Computed values

With G₀W₀@r2SCAN, we obtain for Ba3Sc(BO3)3 (space group R-3) (start: r²SCAN) a minimum direct G0W0 band gap (r2SCAN starting point) of 7.61 eV and a difference between the direct and fundamental band gaps (G0W0 from r2SCAN) of 0.06 eV. Calculations on CsTmSiS4 (space group P212121) (start: r²SCAN) with G₀W₀@r2SCAN (remark: 4f levels left out) yield a minimum direct G0W0 band gap (r2SCAN starting point) of 4.90 eV and a difference between the direct and fundamental band gaps (G0W0 from r2SCAN) of 0.03 eV. Calculations on zinc-blende ZnS (start: r²SCAN) with G₀W₀@r2SCAN yield a minimum direct G0W0 band gap (r2SCAN starting point) of 3.73 eV and a difference between the direct and fundamental band gaps (G0W0 from r2SCAN) of 0.00 eV. Measurements on it find a band gap of 3.6 eV (sphalerite, at Γ). Calculations on CsPrSe2 (space group R-3m) (start: r²SCAN) with G₀W₀@r2SCAN (remark: 4f levels left out) yield a minimum direct G0W0 band gap (r2SCAN starting point) of 3.90 eV and a difference between the direct and fundamental band gaps (G0W0 from r2SCAN) of 0.53 eV.